First-principles data

4H-SiC [P63mc], Ga on C's site, 4H polytype, hexagonal (h) C site, neutral, 1 unpaired electron, averaged over directions | PBEsol (partly with r2SCAN force constants) + T-matrix and Boltzmann transport (remark: the same calculation in r2SCAN missed its lab check; leaves out scattering by the defect's spin or reorientation; rough, as it's largely extrapolated to long waves; rough, as its electronic state depends on the k-points; sensitive to a small gap between the defect's levels) | lattice thermal conductivity at 300 K (1e21 defects/cm³) 42.6 W/(m K)
monoclinic Ga$_2$O$_3$, Nb-on-Ga substitution (Nb$_\text{Ga}$), six-fold coordinated Ga site, charge +1, 1 unpaired spin, without free-carrier scattering, 1e20 cm⁻³, directional average | HSE06 (partly with r2SCAN force constants) + T-matrix and Boltzmann transport (remark: the same calculation in r2SCAN missed its lab check on dopants that give free carriers; leaves out scattering by the defect's spin or reorientation) | lattice thermal conductivity at 300 K (with only the defect's mass change) 16.1 W/(m K)
cubic diamond (C), Se substitutional (Se$_\text{C}$), charge state +1, 1 unpaired electron, free-carrier scattering neglected | HSE06 (partly with r2SCAN force constants) + T-matrix and Boltzmann transport (remark: the same calculation in r2SCAN missed its lab check on dopants that give free carriers; leaves out scattering by the defect's spin or reorientation; from a small supercell, whose images affect the defect strongly) | lattice thermal conductivity at 300 K (1e17 defects/cm³) 2560 W/(m K) | lattice thermal conductivity at 300 K (1e18 defects/cm³) 2240 W/(m K) | lattice thermal conductivity at 300 K (1e19 defects/cm³) 1300 W/(m K) | lattice thermal conductivity at 300 K (1e20 defects/cm³) 397 W/(m K)
wurtzite ZnO, C-on-O substitution (C$_\text{O}$), q = +4, C relaxed off-site to a vacancy–interstitial-like geometry, no electron–phonon scattering, defect density 1e20 cm⁻³, isotropic average | r2SCAN + T-matrix and Boltzmann transport (remark: this method missed its lab check on dopants that give free carriers; the defect's scattering is probably a little low; rough, as an atom is too loosely held to be harmonic) | lattice thermal conductivity at 300 K (with only the defect's force-constant change) 13.6 W/(m K)
c-BN, W interstitial (W$_\text{i}$), electrically neutral, 1x10^20 defects/cc | r2SCAN + T-matrix and Boltzmann transport (remark: this method missed its lab check) | lattice thermal conductivity at 300 K (free paths limited by boundaries to 20 nm) 41.9 W/(m K) | lattice thermal conductivity at 300 K (free paths limited by boundaries to 100 nm) 74.0 W/(m K) | lattice thermal conductivity at 300 K (free paths limited by boundaries to 1000 nm) 98.1 W/(m K)
bixbyite In$_2$O$_3$, Ca-on-In substitution (Ca$_\text{In}$), C2 site of the In sublattice, net charge +1, ignoring scattering by free electrons and holes | PBEsol (partly with r2SCAN force constants) + T-matrix and Boltzmann transport (remark: the same calculation in r2SCAN missed its lab check on dopants that give free carriers; the defect's scattering is probably a little low) | lattice thermal conductivity at 300 K (1e17 defects/cm³) 12.8 W/(m K) | lattice thermal conductivity at 300 K (1e18 defects/cm³) 12.8 W/(m K) | lattice thermal conductivity at 300 K (1e19 defects/cm³) 12.5 W/(m K) | lattice thermal conductivity at 300 K (1e20 defects/cm³) 10.7 W/(m K) | lattice thermal conductivity at 300 K (1e21 defects/cm³) 6.09 W/(m K)
zinc-blende InP, K-on-In substitution (K$_\text{In}$), 1E20 defects/cm3 of charge -2, K relaxes away from the ideal site, phonon scattering by carriers not included | PBEsol (partly with r2SCAN force constants) + T-matrix and Boltzmann transport (remark: the same calculation in r2SCAN missed its lab check on dopants that give free carriers) | lattice thermal conductivity at 300 K (with only the defect's mass change) 31.9 W/(m K)
rock-salt MgO, Ti-on-Mg substitution (Ti$_\text{Mg}$), charge state +1, 1 unpaired electron, free-carrier scattering neglected | r2SCAN + T-matrix and Boltzmann transport (remark: this method missed its lab check on dopants that give free carriers; the defect's scattering is probably a little low; leaves out scattering by the defect's spin or reorientation) | lattice thermal conductivity at 300 K (1e17 defects/cm³) 53.8 W/(m K) | lattice thermal conductivity at 300 K (1e18 defects/cm³) 53.7 W/(m K) | lattice thermal conductivity at 300 K (1e19 defects/cm³) 53.1 W/(m K) | lattice thermal conductivity at 300 K (1e20 defects/cm³) 48.0 W/(m K) | lattice thermal conductivity at 300 K (1e21 defects/cm³) 31.0 W/(m K)
diamond cubic Si, Br substitutional (Br$_\text{Si}$), charge state +2, 1 unpaired electron, free-carrier scattering neglected | r2SCAN + T-matrix and Boltzmann transport (remark: this method missed its lab check on dopants that give free carriers; leaves out scattering by the defect's spin or reorientation; rough, as it's largely extrapolated to long waves; rough, as an atom is too loosely held to be harmonic) | lattice thermal conductivity at 300 K (1e21 defects/cm³) 17.0 W/(m K)
wurtzite AlN [P6$_3$mc, hexagonal], Ti interstitial (Ti$_\text{i}$), q = +2, S = 2/2, without phonon–carrier scattering, orientational average | HSE06 (partly with r2SCAN force constants) + T-matrix and Boltzmann transport (remark: the same calculation in r2SCAN missed its lab check on dopants that give free carriers; the defect's scattering is probably a little low; leaves out scattering by the defect's spin or reorientation) | lattice thermal conductivity at 300 K (1e17 defects/cm³) 339 W/(m K) | lattice thermal conductivity at 300 K (1e18 defects/cm³) 332 W/(m K) | lattice thermal conductivity at 300 K (1e19 defects/cm³) 283 W/(m K) | lattice thermal conductivity at 300 K (1e20 defects/cm³) 149 W/(m K) | lattice thermal conductivity at 300 K (1e21 defects/cm³) 52.6 W/(m K)
zinc-blende GeSi, S-on-Ge substitution (S$_\text{Ge}$), ordered approximant, 1×10²⁶ neutral defects/m³ | PBEsol (partly with r2SCAN force constants) + T-matrix and Boltzmann transport (remark: the same calculation in r2SCAN missed its lab check; rough, as its electronic state depends on the k-points; the real, disordered material conducts heat much less well; the force constants are rough) | lattice thermal conductivity at 300 K (free paths limited by boundaries to 20 nm) 6.66 W/(m K) | lattice thermal conductivity at 300 K (free paths limited by boundaries to 100 nm) 11.7 W/(m K) | lattice thermal conductivity at 300 K (free paths limited by boundaries to 1000 nm) 16.3 W/(m K)
wurtzite BeO [P63mc], P on Be's site, charge +1, no free-carrier scattering, 1e20 defects/cm³, averaged over directions | PBEsol (partly with r2SCAN force constants) + T-matrix and Boltzmann transport (remark: the same calculation in r2SCAN missed its lab check on dopants that give free carriers; the defect's scattering is probably a little low; from a small supercell, whose images affect the defect strongly; rough, as an atom is too loosely held to be harmonic) | lattice thermal conductivity at 300 K (with only the defect's force-constant change) 123 W/(m K)